DFT results

- free-standing (112) slab of tetragonal (P42/nmc) Hf₀.₅Zr₀.₅O₂ with 8 cation layers, indexed on a 3.6 × 3.6 × 5.2 Å cell, Hf and Zr in alternate planes, with 1 × (3 O replaced by 2 N) on each face per 37 Å² cell: HSE06 on r²SCAN+rVV10 geometries (remark: not checked against measurements; it may have no barrier to the lower form; only metastable; the k-mesh can miss a band edge) ionization energy of the surface with the higher vacuum level 5.97 eV, IE (lower-E_vac face) 5.89 eV, electron affinity of the surface with the higher vacuum level 1.43 eV, electron affinity E_ea of the termination with the lower vacuum energy 1.36 eV, computed energy band gap (counting any surface states) 4.5 eV
- substrate-free ZrO₂ film with a thickness of 4 cation layers, cut parallel to the (001) plane of the polar Pca21 crystal, polar axis c, bare, faces named by its polarization as cut: HSE06 on r²SCAN+rVV10 geometries (remark: not checked against measurements; the film left that phase as it relaxed, and what it became depends on the search; the k-mesh can miss a band edge) IE (positive polar face) 8.07 eV, E_vac − E_VBM at the negative polar surface 8.07 eV, E_vac − E_CBM at the positive polar face 3.01 eV, electron affinity of the negative polar surface 3.01 eV, computed energy band gap (counting any surface states) 5.1 eV
- substrate-free HfO₂ film with a thickness of 3 cation layers, cut parallel to the (111) plane of the polar Pca21 crystal, polar axis c, in-plane lattice relaxed, with areas as cut, bare: one-shot HSE06 on r²SCAN+rVV10 orbitals and geometries (remark: this method missed its lab check; the k-mesh can miss a band edge) IE from the bulk valence band edge (P⁺ face) 7.43 eV, bulk-referenced ionization potential of the negatively polarized surface 8.82 eV